Simulation summary

formula  case  theory  remark  position of the +4/+2 defect level above the bixbyite In2O3 valence band maximum [eV]
near-interface O vacancy with 2 incorporated H atoms in an amorphous Al2O3/bixbyite In2O3(001) stack  depth into In2O3 (bixbyite) from interface 1: 0.0 Å  HSE06  one site in one model; the passivant doesn't stay bonded at the defect; a nearby site is lower; a lower state of another sort isn't counted; its depth differs with its charge; this method missed its lab check  1.45